Computed values

NaCaVF5 (C2/m) | DFT (r2SCAN) | largest atomic moment 2.20 μB | magnetisation 0.00 T | lead of parallel spins over the best other order -72 meV per magnetic atom
BeMn3Ta3Si2 (P-62m) | DFT (r2SCAN) | largest atomic moment 2.99 μB | magnetisation 0.75 T | size of the spin polarisation at Fermi level 28 % | lead of parallel spins over the best other order 18.6 meV per magnetic atom